Relaxed structures from a DFT study of the gas-phase protolysis ScBr3 + (CH3)2NNH2 → Sc(CH3N(CH3)NH)Br2 + HBr

They can include metastable forms and fragments. Learned potentials proposed many of the starting structures.

A free molecule (2 Br, 2 C, 7 H, 2 N and 1 Sc atoms, singlet), relaxed in ωB97X-D3(BJ):
14
pbc="F F F"
Sc -0.443 -1.405 1.391
Br -2.813 -1.335 2.081
Br 0.826 -3.496 1.052
C 1.118 -0.09 -1.047
H 1.781 -0.893 -0.699
H 1.702 0.839 -1.172
H 0.679 -0.374 -2.015
N 0.048 0.106 -0.06
C -0.931 1.119 -0.476
H -1.727 1.178 0.277
H -1.367 0.835 -1.445
H -0.446 2.107 -0.573
N 0.521 0.279 1.273
H 1.053 1.129 1.412

The reactants' complex (3 Br, 2 C, 8 H, 2 N and 1 Sc atoms, singlet), relaxed in ωB97X-D3(BJ):
16
pbc="F F F"
Sc -0.654 -1.223 1.344
Br -1.535 -2.787 -0.351
Br 1.47 -2.046 2.316
Br -2.507 -0.293 2.68
C -1.003 0.751 -0.909
H -0.734 1.762 -1.266
H -1.858 0.821 -0.219
H -1.289 0.111 -1.752
N 0.13 0.121 -0.222
C 1.307 -0.07 -1.07
H 2.093 -0.566 -0.484
H 1.672 0.894 -1.469
H 1.022 -0.736 -1.895
N 0.388 0.8 1.018
H 0.139 1.785 0.989
H 1.358 0.677 1.29
